## three-Ga-backed N dangling-bond trap near Si₃N₄ on polar-face GaN, 0.8 Å into the GaN from interface 2, the N face, (000-1), of GaN against Si3N4, total charge 0, reaction: N-H + H′2 → N-H′ + HH′
DFT (r2SCAN) results
remark: one path at one site in one model; an end point may not be fully relaxed; more than one step, with one saddle converged; the path dips below its start; only H's modes are counted; not checked against measurements
ZPE correction to the forward barrier (H): -0.152 eV
zero-point energy contribution to the forward reaction barrier for deuterium: -0.107 eV
ΔZPE‡_rev (H): -0.152 eV
ΔZPE‡_rev (D): -0.108 eV
ZPE correction to the reaction energy (H): 0.000 eV
zero-point energy contribution to ΔE of reaction, with deuterium: 0.000 eV

## V_O near the a-SiO₂/a-InGaZnO₄ interface, model 2, 1.2 Å into the amorphous InGaZnO4 from interface 1, total charge +2, reaction: H in the O vacancy + H on a nearby anion → the vacancy + H2
DFT (r2SCAN) results
remark: one path at one site in one model; the reactants have a lower arrangement; only H's modes are counted; not checked against measurements
ZPE correction to the forward barrier (H): -0.133 eV
zero-point energy contribution to the forward reaction barrier for deuterium: -0.094 eV
ΔZPE‡_rev (H): -0.027 eV
ΔZPE‡_rev (D): -0.019 eV
ZPE correction to the reaction energy (H): -0.106 eV
zero-point energy contribution to ΔE of reaction, with deuterium: -0.075 eV

## O vacancy near the interface of monoclinic HfO₂(001) on amorphous SiO₂, 5.9 Å into the monoclinic HfO2 from interface 1, total charge 0, reaction: among the atoms of the O vacancy + H2, a step that breaks Hf-H, Hf-H and Hf-H and forms Hf-H and Hf-H
DFT (r2SCAN) results
remark: one path at one site in one model; a more direct path may be much lower; only H's modes are counted, with one too many at the saddle; not checked against measurements
ZPE correction to the forward barrier (H): -0.057 eV
zero-point energy contribution to the forward reaction barrier for deuterium: -0.040 eV
ΔZPE‡_rev (H): -0.058 eV
ΔZPE‡_rev (D): -0.041 eV
ZPE correction to the reaction energy (H): 0.001 eV
zero-point energy contribution to ΔE of reaction, with deuterium: 0.001 eV